MACE-MPA-0 (machine-learned potential) predicts that a two-dimensional crystal of alpha-germanium monosulfide (1 layer) (remark: doubtful: it includes the strain energy of another functional's geometry) has a formation enthalpy of -0.24 eV per atom.

LDA predicts that MgZnGeSiN4 (P1, triclinic) (remark: doubtful: the cell isn't fully relaxed) has a theoretical band gap E_g of 3.25 eV.

PBEsol gives manganese arsenide (Pnma, orthorhombic) a V/N of 13.6 A^3/atom.

PBE predicts that AgCuZn3 (P3m1, trigonal) has a minimum optical phonon frequency ω_min at the Γ point (imaginary modes negative) of 52.11 1/cm.

SCAN predicts that calcium fluoride (I4/mmm, tetragonal) (under -2% of biaxial strain in the (001) plane) has a theoretical largest E_g near the Fermi energy of 7.987 eV and a theoretical energy separation between the highest filled and lowest empty states of 7.987 eV. Experimentally, unstrained CaF2 (Fm-3m) has a band gap of 12.5 eV.

PBEsol gives a (010)-oriented SrCaSi surface (Pnma, orthorhombic) (9.8 Å film) a surface energy σ of 0.79 J/m2.

HSE06@PBE gives neutral Zr_{Si} in HfZrSi2O8 (C2/m, monoclinic) (36-atom cell) a theoretical largest E_g near the Fermi energy of 4.799 eV and a theoretical energy separation between the highest filled and lowest empty states of 4.799 eV.

r²SCAN+rVV10 gives a two-dimensional crystal of WMoO6 (Pmn21, orthorhombic) (3 layers) (remark: doubtful) an electron affinity (EA) of 6.85 eV.

PBE gives PtFeCo3Ni3 (C2/m) a net magnetic moment μ of 1.25 Bohr magnetons per atom.

r2SCAN predicts that a sheet of Nb2S3Te (Pmn21) (2 layers) (remark: doubtful) has a vacuum work function of 5.89 eV.

r2SCAN gives Pd2IrNiSi8 (P2/m, monoclinic) a V/N of 15.0 A^3/atom.

PBEsol predicts that a (001)-oriented orthorhombic molybdenum monoboride surface (9.2 Å film) has a mean density of states in a window of roughly ±0.2 eV centred on E_F of 0.645 states/eV per atom.

GFN1-xTB (tight binding) gives a neutral Te-on-Se antisite (site 2 of 7) in Nb4Se7Te (P3m1) (36-atom cell) a mean density of states in a window of roughly ±0.4 eV centred on E_F of 1.082 states/eV per atom.

PBEsol gives Sc_{Sn} (site 1 of 4) in SnGe (P3m1, trigonal) (25% Sc) a theoretical energy separation between the highest filled and lowest empty states of 0.000 eV.

PBEsol predicts that neutral N_{i} in Ti2NO (R-3m, rhombohedral) (28-atom cell) has a maximum atomic displacement in the host lattice of 0.484 Å.

PBE predicts that HfZrGe2O8 (I-4, tetragonal) has a V/N of 10.7 A^3/atom.